gaseous MoCl(NCMe)2⁻ (triplet, rearranged, anion of: bis(acetonitrile)chloromolybdenum) was studied in ωB97X-D3(BJ), where its zero-point energy EZP equals 2.610 eV.
an HEtCp molecule adsorbed on the (111) surface of rhodium (EtCpH: 1-ethylcyclopentadiene) was studied in detailed balance with unit sticking on r2SCAN+rVV10//rev-vdW-DF2 (remark: the same calculation in rev-vdW-DF2 missed its lab check on binding energies; the slab's lower magnetic state isn't used), where its desorption rate constant at 200 °C, log10(k/s⁻¹) equals -11.5, its desorption rate constant at 300 °C, log10(k/s⁻¹) equals -6.2 and its desorption rate constant at 400 °C, log10(k/s⁻¹) equals -2.5.
An O atom (bonded to 1 In, 1 Ga and 2 Zn; 3.17 Å from the defect) at an O vacancy holding one H (charge -1; as H on metal; the missing O was bonded to 2 In and 1 Zn; nearest metals In at 1.6 Å, In at 1.8 Å, Zn at 2.2 Å, Zn at 2.6 Å and In at 3.4 Å) in low-density amorphous InGaZnO4 (5.24 g/cm³) was studied in HSE06 on r2SCAN geometries (remark: such values missed their lab check; a learned potential made the glass; metals trap two of the electrons, and in HSE06 such forms are almost never as stable as charge +1), where its ¹⁷O quadrupole coupling C_Q (eQV_zz/h) equals 3.26 MHz.
Within HSE06-D3(BJ)//r2SCAN+rVV10, the etch step (*O)SiF3 + SF4(g) → *OSF3 + SiF4(g) (SF4 breaking the last Si-O back bond; once the site has reacted with 2 HF) on α-cristobalite SiO2(101) with 4.9 single silanols per nm² (1.63 nm² cell) (remark: r2SCAN+rVV10 missed its lab check on barriers) is found to have an activation energy from the adsorbed state of 1.19 eV, an energy of the transition state with respect to the infinitely separated reactants of 0.71 eV and an Ea,rev (from adsorbed products) of 0.74 eV.